Simulation summary

DFT-r2SCAN run on Mn impurity at the fcc Rh Σ9 (221)[1-10] symmetric tilt GB, replacing Rh, 4.62 solute atoms per nm² finished: shortest Mn-Rh distance = 2.66 Å, shortest Mn-Mn distance = 2.69 Å, Bader charge of the Mn solute = 0.85 e, expansion normal to the boundary, relative to the clean one = 0.00 Å, magnetic moment of the Mn solute = 3.74 μB